We ran r2SCAN meta-GGA on IrTaTi4 [C2/m] and found that its shear modulus is 67 GPa and its Young's modulus is 176 GPa.